Computed values

Within N12, FeTi2Te4 [C2/m] is found to have a heat of formation of -0.6 eV atom⁻¹.
Cd3HgZnS5 [R3m] was studied in LDA (remark: doubtful: it includes the strain energy of another functional's geometry), where its heat of formation equals -0.7 eV atom⁻¹.
Within MACE-MPA-0 (machine-learned potential), LaAu2ZnSb [P4/nmm] is found to have a heat of formation of -0.6 eV atom⁻¹.
Ag9Cu [Pmmm] was studied in r2SCAN+SOC, where its heat of formation equals 0.0 eV atom⁻¹.
Zr3Ga4 [Immm] was studied in r²SCAN, where its heat of formation equals -0.7 eV atom⁻¹.
Cs2Zn3Cd5P2As4 [Fmm2] was studied in r²SCAN, where its heat of formation equals -0.3 eV atom⁻¹.
ScInSeTe2 [R-3m] was studied in HSE06+D3(BJ) (remark: doubtful: it includes the strain energy of another functional's geometry), where its heat of formation equals -1.0 eV atom⁻¹.
Hf3GaN2 [Immm] was studied in PET-OMAD-S (machine-learned potential), where its heat of formation equals -1.1 eV atom⁻¹.
Pt4AgPdGe2 [Cm] was studied in HSE, where its heat of formation equals -0.4 eV atom⁻¹.
Within GGA-PBEsol, ZnBiP [P3m1] is found to have a heat of formation of 0.1 eV atom⁻¹.
Ga2Si2S5O [Cm] was studied in GGA-PBEsol, where its heat of formation equals -0.8 eV atom⁻¹.
Within BEEF-vdW, PtPdIr6Si4 [Pm] (remark: doubtful: it includes the strain energy of another functional's geometry) is found to have a heat of formation of -0.5 eV atom⁻¹.
Within r²SCAN, Mg2Cd2ZnS5 [P1] (P1 order with 60% unlike pairs) is found to have a heat of formation of -1.2 eV atom⁻¹.
Ge3Sb2Se2Te4 [R3m] was studied in r2SCAN+rVV10, where its heat of formation equals -0.1 eV atom⁻¹.
MgBAsO5 [P3121] was studied in SCAN+rVV10 (remark: doubtful: it includes the strain energy of another functional's geometry), where its heat of formation equals -2.2 eV atom⁻¹.
LuGe3 [Cmcm] was studied in HSE, where its heat of formation equals -0.4 eV atom⁻¹.
Within mBEEF, FePbTeO6 [P-31c] (remark: doubtful: it includes the strain energy of another functional's geometry) is found to have a heat of formation of -1.4 eV atom⁻¹.
Zr4N3O [Cmmm] was studied in SOGGA, where its heat of formation equals -2.1 eV atom⁻¹.
Sr2NiPtO6 [P-3m1] was studied in GGA-PBEsol, where its heat of formation equals -1.7 eV atom⁻¹.
Within r²SCAN, BaTiH4 [R-3m] is found to have a heat of formation of -0.3 eV atom⁻¹.
Within MACE-MPA-0 (machine-learned potential), Ge3Sn4 [C2/m] is found to have a heat of formation of 0.2 eV atom⁻¹.
Within r²SCAN, NiRhAl4 [Cmmm] is found to have a heat of formation of -0.6 eV atom⁻¹.
Within GGA-PBEsol, B2PN [I-42d] is found to have a heat of formation of -0.5 eV atom⁻¹.
RbPbAs [P63mc] was studied in r²SCAN, where its heat of formation equals -0.5 eV atom⁻¹.